## Cu(C$_{2}$H$_{4}$) adsorbate on Cu(111)
rev-vdW-DF2 results
shortest Cu-Cu bond length at the adsorbate/surface interface: 2.41 Å
copper–carbon bond length in the adsorbate: 2.08 Å
carbon–hydrogen bond length in the adsorbate: 1.09 Å
C–C bond distance in the adsorbate: 1.38 Å